Calculated properties

adsorbed Ru(CH₂CHCHCH₂)(CO)₃ on Ru(0001) with preadsorbed CO at 7.5 per nm², A = 1.59 nm²; rev-vdW-DF2 (remark: this method missed its lab check on clean surfaces); E_ads (negative if bound) -3.15 eV